Simulation summary

Within r²SCAN+rVV10, the reaction H2(g) → H* + H* (dissociative adsorption) at the two atoms of one dimer (bare As and bare As) on clean InAs(001)-β2(2×4) (the dimer is a top one, 2.96 nm² cell) is found to have a distance between H and As at the transition state, the shorter of two bonds the reaction forms of 1.65 Å, a distance between H and As at the transition state, the longer of two bonds the reaction forms of 1.73 Å, a TS bond length of the H–H bond that is cleaved of 1.26 Å and a νi(TS), lower bound of 1368 cm-1.